DFT results

rev-vdW-DF2 run on Ga5 In1 S8 in No. 10 finished: mean bond length at the In site for 3-fold coordination = 2.632 Å, mean bond length at the Ga site for 3-fold coordination = 2.403 Å